W substituting for Hf in baddeleyite-type HfO₂ (net spin 2 μB at charge -2 and 1 μB at charge -3, in a metastable form at charge -2) was studied in HSE06 hybrid DFT (remark: one charge is never the lowest (negative U); the same atoms are lower as another defect; one vibration describes it poorly; such values missed their lab check), where its Huang-Rhys parameter for charge state -2, from the relaxed geometry of charge state -3 equals 45, its 1D effective phonon energy ħΩ, charge -2, -2/-3 CCD equals 24 meV and its 1D effective phonon energy ħΩ, charge -3, -2/-3 CCD equals 30 meV.

Within HSE06 hybrid DFT, Ga on Si's site next to interstitial H in alpha-quartz SiO2 (space group P3221) (net spin 1 μB at charge -1 and 0 μB at charge -2, in a metastable form at charge -1) (remark: one charge is never the lowest (negative U); the pair isn't bound at some charges; one vibration describes it poorly; such values missed their lab check) is found to have a Huang-Rhys parameter for charge state -1, from the relaxed geometry of charge state -2 of 65, a 1D effective phonon energy ħΩ, charge -1, -1/-2 CCD of 34 meV, a Huang-Rhys parameter for charge state -2, from the relaxed geometry of charge state -1 of 40, a 1D effective phonon energy ħΩ, charge -2, -1/-2 CCD of 59 meV and an emission FWHM at 0 K for hole capture in charge state -2 of 0.70 eV.